Calculated properties

Compound  experiment  Theory  Remark  Valence band offset (film relative to the substrate) [eV]  Conduction band offset (film relative to the substrate) [eV]
dysprosium chloride (001)/c-BN(110) heterointerface  -  r2SCAN+rVV10 with HSE06 band edges  4f levels left out  -0.802  -1.81
calcium metaborate (001)/CsS(101) heterointerface  -  r2SCAN+rVV10 with HSE06 band edges  -  -3.47  1.05
indium phosphide (110)/bismuth indate (010) heterointerface  -  r2SCAN+rVV10 with HSE06 band edges  -  1.27  -1.18
cesium chloride (110)/lead zirconate (001) heterointerface  -  r2SCAN+rVV10 with HSE06 band edges  -  -1.71  1.34
rhombohedral gallium oxide (011̄2)/Zn₂PN₃(100) heterointerface  -  r2SCAN+rVV10 with HSE06 band edges  -  -1.22  -0.794
lithium phosphate (100)/magnesium silicon nitride (120) heterointerface  -  r2SCAN+rVV10 with HSE06 band edges  -  -3.05  -0.671
aluminum nitride (101̄0)/hexagonal gallium nitride (101̄0) heterointerface  the interface of AlN with GaN: valence band offset = 0.7 eV (in size, XPS); the interface of GaN with AlN: conduction band offset = 2.05 eV (in size, along [0001])  r2SCAN+rVV10 with HSE06 band edges  -  -0.850  1.59
gallium(II) sulfide (0001)/gadolinium vanadate (100) heterointerface  -  r2SCAN+rVV10 with HSE06 band edges  4f levels left out  2.26  0.0739